Simulation summary

CoIr (space group Pmma) was studied in r2SCAN meta-GGA, where its bulk modulus equals 274 GPa.